When α-SnS [Pnma] (-1% biaxial strain in the (100) plane) is calculated with r²SCAN, the energy difference ΔE with respect to the unstrained lattice is 1.241 meV atom⁻¹ and the mean in-plane normal stress in the tension-positive convention is -0.790 GPa.